Calculated properties

compound & symmetry & theory & E$_{form}$ [eV per atom] \\
\hline
BaSrMgSi$_{2}$O$_{7}$ & P2$_{1}$ & r2SCAN meta-GGA & -3.3 \\